Computed values

| formula | space group | system | functional | result |
|---|---|---|---|---|
| Ni3Te2Se4(110) surface | C2/m | film 7.2 angstroms in thickness | r²SCAN+rVV10 | average DOS within approximately ±0.2 eV of the Fermi level 0.587 states/eV per atom |
| ordered Ta0.8Nb0.2Mo | P4/mmm | - | PBEsol | average DOS within approximately ±0.2 eV of the Fermi level 0.659 states/eV per atom; Hill shear modulus 87.84 GPa; Hill-averaged Young's modulus 235.2 GPa; single-crystal elastic constant C11 407.1 GPa; single-crystal elastic constant C12 166.5 GPa; single-crystal elastic constant C13 158.9 GPa |
| NiCoMn2(100) surface | I-4m2 | film 3.5 angstroms in thickness | PBEsol | average DOS within approximately ±0.2 eV of the Fermi level 0.867 states/eV per atom; degree of spin polarisation around EF -44.26 %; maximum atom-resolved spin moment 3.807 μ_B |
| PdFeNb2(110) surface | P4/mmm | film 7.9 angstroms in thickness | r2SCAN | average DOS within approximately ±0.2 eV of the Fermi level 0.812 states/eV per atom |
| ZrAu2 | I4/mmm | - | LDA | average DOS within approximately ±0.2 eV of the Fermi level 0.566 states/eV per atom; mean carrier speed at the Fermi energy 2.479 10⁵ m/s |
| La3RhSe2 | I4/mmm | - | HSEsol | average DOS within approximately ±0.2 eV of the Fermi level 0.550 states/eV per atom |
| NiNa2RbO2(100) surface | I4/mmm | film 4.6 angstroms in thickness | PBEsol | average DOS within approximately ±0.2 eV of the Fermi level 0.841 states/eV per atom; degree of spin polarisation around EF -89.51 %; maximum atom-resolved spin moment 0.763 μ_B |
| TaTi2Ge(110) surface | P4/mmm | film 11.7 angstroms in thickness | HSE12+SOC | average DOS within approximately ±0.2 eV of the Fermi level 0.445 states/eV per atom |